Computed values

AuNb (P4/nmm, tetragonal), (102) slab by r²SCAN → work function φ 4.3 eV
Nd3Te2 (Pnma, orthorhombic), (201) slab by r²SCAN → work function φ 3.0 eV
B82-AlZr2, (10-10) slab by r²SCAN+rVV10 → work function φ 3.6 eV
Hf3TiN (C2/m), (20-1) surface by r²SCAN → work function φ 3.1 eV
W11Al4 (P-1), (001) surface by r²SCAN → work function φ 4.4 eV
Ca4Hg3Sb (I4/mmm, tetragonal), (100) slab by r²SCAN → work function φ 3.2 eV
Zr3Ge (P42/n), (110) surface by r²SCAN+rVV10 → work function φ 3.5 eV
B2CaRh3 (P6/mmm, hexagonal), (10-11) slab by r²SCAN → work function φ 3.8 eV
Bi2InTe4 (R-3m), (0001) surface by LDA → work function φ 4.9 eV
C2Ta3 (R-3m, rhombohedral), (0001) slab by r²SCAN → work function φ 4.9 eV
Al3Ir2 (P-3m1, trigonal), (11-20) slab by r²SCAN → work function φ 4.8 eV
SrIr2 (Fd-3m), (100) surface by r²SCAN → work function φ 3.3 eV
LaZn3Ge (Cmcm), (011) surface by r²SCAN → work function φ 3.8 eV
RuV2 (I4/mmm, tetragonal), (116) slab by r²SCAN → work function φ 4.1 eV
Sc3Si5 (P-62m, hexagonal), (20-21) slab by PBEsol → work function φ 4.1 eV
CdLi2Sb (Fm-3m, cubic), (111) slab by r²SCAN+rVV10 → work function φ 3.7 eV
BiSc3Te2 (Cmcm, orthorhombic), (310) slab by r²SCAN+rVV10 → work function φ 4.1 eV
GaMnV6 (R-3m, rhombohedral), (11-23) slab by r²SCAN → work function φ 4.1 eV
Ca2Eu2In2N (I4_1/amd, tetragonal), (101) slab by r²SCAN → work function φ 2.4 eV
Pd2Ti3 (P4/mmm, tetragonal), (110) slab by r²SCAN → work function φ 4.0 eV
HfPtZn (Pnma, orthorhombic), (100) slab by r²SCAN → work function φ 4.4 eV
C2OZr8 (C2/m, monoclinic), (100) slab by r²SCAN → work function φ 3.5 eV
AcAu2Cd4 (P42/mnm), (201) surface by r²SCAN → work function φ 3.7 eV
AgErSn2 (P4/mmm, tetragonal), (211) slab by r²SCAN+rVV10 → work function φ 4.0 eV
LiTi2Ir3 (P-3m1), (10-11) surface by r²SCAN → work function φ 3.0 eV
orthorhombic divanadium carbide, (121) slab by LDA → work function φ 4.8 eV
NiCu2 (P-3m1), (10-10) surface, no spin by PBEsol → work function φ 4.8 eV
Er2CoAl4Ge2 (I4/mmm), (001) surface, no spin by r²SCAN → work function φ 2.8 eV
NiRhSb6 (C2/m), (010) surface, no spin by PBEsol → work function φ 4.6 eV
titanium (Ti) (Fm-3m, cubic), (001) slab by r²SCAN → work function φ 4.0 eV [observed: Ti (P63/mmc): work function 4.33 eV (clean surface in vacuum)]
A15 IrMo3, (100) slab by r²SCAN → work function φ 4.5 eV
CaRh2Si2 (I4/mmm, tetragonal), (105) slab by r²SCAN → work function φ 3.4 eV